DD-RSH-CAM run on barium antimonate (BaSb₂O₆) (P3̄1m, #162), interstitial hydrogen atom (remark: further charges may be stable) finished: E_CBM - E(0/1−) = 0.07 eV